Calculated properties

baddeleyite-type hafnium dioxide, Lu dopant on a Hf site adjacent to an O-site vacancy, O site in a shell of 3 Hf, mean radius 2.08 Å, charge states -1 and -2 with net moments of 0 μB and 1 μB respectively; HSE (remark: the pair isn't bound at some charges; from an extrapolated curve; such barriers missed their lab check, and real ones can be far lower); activation barrier for capture of an electron at charge -1, Marcus model: 0.14 eV
hydroxylated α-cristobalite SiO2(101) (single silanols, 4.9 OH/nm²), band of the Si-O stretch of OH bonded to Si (mixed with the motion of the slab's own bonds; bend of OH bonded to Si; the higher in wavenumber of 2 such; 4 modes per cell) at the reacting site after the step Zn-O-H* + HfCl4 → Zn-O-HfCl3* + HCl (earlier: ZnMe2 binds at O-H and loses Me as CH4, then H2O replaces the grafted group's Me with OH, releasing CH4), computational cell 1.6 nm² in area; r2SCAN+rVV10 (remark: the product may have lower forms); mean length of the bonds involved in the stretch: 1.624 Å; Cartesian IFC between the bonded atoms in the bond direction: 27.3 eV/Å²; weight of the assigned motion in the band: 60 %